First-principles data

Q: What does r²SCAN give for Sc2HfCu [P4/mmm] (-0.5% uniaxial strain along [001]) (remark: without LO-TO splitting)?
A: The highest zone-center phonon is 192 cm-1.

Task: estimate the HSE result for Zr2GaBi3 [P-4m2] (remark: without LO-TO splitting).
Answer: highest zone-center phonon 178 cm-1

Task: estimate the MACE-MPA-0 (machine-learned potential) result for Ta3WCo2 [Fmm2] ((001) biaxial strain, ε = -1.5%) (remark: without LO-TO splitting).
Answer: highest zone-center phonon 247 cm-1

Q: What does r²SCAN give for CoNiIr4 [P4/mmm] (remark: without LO-TO splitting)?
A: The highest zone-center phonon is 252 cm-1.